hydroxylated (-111) surface of monoclinic HfO₂, bearing 2.3 terminal and 2.3 bridging OH groups per square nanometre, reaction O-H* + HfI4 → O-HfI3* + HI (first ligand exchange), 1.31 nm² cell by r2SCAN+rVV10 -> Bader charge of the reacting H atom at the transition state 0.24 e, Bader charge of the reacting Hf atom at the transition state 2.33 e, Bader charge of the reacting I atom at the transition state -0.27 e
a-Si₃N₄ slab terminated by NH₂ (4.3 nm⁻²) and NH (4.3 nm⁻²), reaction N-H* + AlMe2(OiPr) → N-AlMe2* + iPrOH (AlMe2(OiPr) = isopropoxodimethylaluminium), 1.16 nm² cell by r2SCAN+rVV10 (remark: one patch of a glass that a learned potential made; the slab has a lower form) -> Bader charge of the reacting H atom at the transition state 0.49 e, Bader charge of the reacting Al atom at the transition state 2.46 e
OH-terminated amorphous SiO₂ (4.1 OH nm⁻²), reaction O-H* + Ru(acac)3 → O-Ru(acac)2* + Hacac (Ru(acac)3 = tris(acetylacetonato)ruthenium) at a full inhibitor layer of bis(dimethylamino)dimethylsilane (bound by SiMe2(NMe2)2 + H* → SiC4H12N* + C2H7N; 2.1 per nm²), 1.45 nm² cell by r2SCAN+rVV10 (remark: one patch of a glass that a learned potential made; the slab has a lower form) -> Bader charge of the reacting H atom at the transition state 0.67 e, Bader charge of the reacting Ru atom at the transition state 1.71 e